Within derived from the RPA on the volume (on r2SCAN's orbitals), GaTh5Se4 [I4/m] is found to have a thorium mass per unit volume (RPA) of 7.31 g cm⁻³.

Th2RuSi3 [Imm2] was studied in derived from the RPA on the volume (on r2SCAN's orbitals), where its thorium mass per unit volume (RPA) equals 6.30 g cm⁻³.

Th2Si3 [#44] was studied in derived from the RPA on the volume (on r2SCAN's orbitals), where its thorium mass per unit volume (RPA) equals 6.70 g cm⁻³.

Within derived from the RPA on the volume (on r2SCAN's orbitals), Th2AlSi2 [#127] is found to have a thorium mass per unit volume (RPA) of 6.87 g cm⁻³.

Th2NiP2 [#194] was studied in derived from the RPA on the volume (on r2SCAN's orbitals), where its thorium mass per unit volume (RPA) equals 7.47 g cm⁻³.

Within derived from the RPA on the volume (on r2SCAN's orbitals), ThS [#225] is found to have a thorium mass per unit volume (RPA) of 8.42 g cm⁻³.

ThRuSi2 [#11] was studied in derived from the RPA on the volume (on r2SCAN's orbitals), where its thorium mass per unit volume (RPA) equals 5.22 g cm⁻³.